crystal	case	functional	remark	energy of the relaxed anion relative to the anion at the neutral geometry [eV]
gaseous MnCp(CO)(PH3)	name: carbonyl(cyclopentadienyl)(phosphine)manganese	ωB97M-V//ωB97X-D3(BJ)	a ground state's spin is unsure; spin-contaminated	-0.29